Simulation summary

Formula	Symmetry	Functional	Result
Rb₂SrNp₂O₇	No. 139	hybrid DFT (HSE06)	calculated direct band gap 3.10 eV
SnRuIrO₆	No. 102	hybrid DFT (HSE06)	calculated direct band gap 1.67 eV
CuMnAu₂O₆	No. 15	hybrid DFT (HSE06)	calculated direct band gap 1.10 eV; calculated band gap with SOC 1.04 eV
KNaCuP	No. 11	hybrid DFT (HSE06)	calculated direct band gap 1.98 eV; calculated band gap with SOC 1.49 eV
CaGa₂SnO₆	No. 146	hybrid DFT (HSE06)	calculated direct band gap 4.08 eV; calculated band gap with SOC 3.88 eV; calculated Eg^dir (with SOC) 4.07 eV
Rb2YOsO6	Fm-3m	hybrid DFT (HSE06)	calculated direct band gap 1.05 eV
Ag₂ZrS₃	No. 9	hybrid DFT (HSE06)	calculated direct band gap 1.71 eV; calculated band gap with SOC 1.48 eV
Ti₂Co₂BiSb	No. 6	hybrid DFT (HSE06)	calculated direct band gap 1.25 eV; calculated band gap with SOC 1.21 eV; calculated Eg^dir (with SOC) 1.21 eV
wurtz-stannite Cu₂HgSiS₄	-	hybrid DFT (HSE06)	calculated direct band gap 1.64 eV; calculated band gap with SOC 1.64 eV; calculated Eg^dir (with SOC) 1.64 eV
C13H9F2NO	P-1	hybrid DFT (HSE06)	calculated direct band gap 4.17 eV; calculated band gap with SOC 4.09 eV
RbAg₂VBr₈	No. 2	hybrid DFT (HSE06)	calculated direct band gap 0.68 eV
SrGaBrCl2	P21/m	r²SCAN+rVV10	calculated direct band gap 3.87 eV